First-principles data

formula; space group; case; functional; remark; result
Bi2InSbTe6; -; film, in (010) orientation,, around 10 Å in thickness, indices relative to the ordered structure's axes; DFT (LDA); -; density of states within about 0.2 eV of the Fermi level 0.591 states/eV per atom
Sn3Si4C3; P1; B substituting for C (site 3 of 3), 1 in 9; DFT-PBEsol; -; substitution energy -0.55 eV
Sr5AgZn4; #123; -; HISS; -; theoretical band gap 0.00 eV
Cr3Rh4; #139; (100) facet, 6.6 Å slab; DFT-r2SCAN; doubtful: the cells may be in different spin or electronic states, so their differences needn't come from the stated change; density of states within about 0.2 eV of the Fermi level 1.052 states/eV per atom
Y4N3; Pm-3m; O substituting for N, 1 in 24; DFT-r2SCAN; -; "lattice constant a 4.897 Å; mean distance from the doped site to its 6 nearest neighbours 2.488 Å; change in volume per atom -0.155 %"
RhCu4Zn5; P4/mmm; (110) surface, 4.2 Å film; MACE-MPA-0 (machine-learned potential); -; surface energy 1.02 J/m2
La2ScTiO6; P21/c; -; DFT-HSE06; -; "lattice constant a 5.644 Å; lattice constant b 5.716 Å; lattice constant c 9.725 Å; density 6.026 g/cm³; mean distance to the nearest neighbour 2.123 Å; β of the conventional cell 124.9 °"
CsRbTlBi; Imm2; (010) surface, 15.7 Å film; GAM; -; theoretical band gap 0.00 eV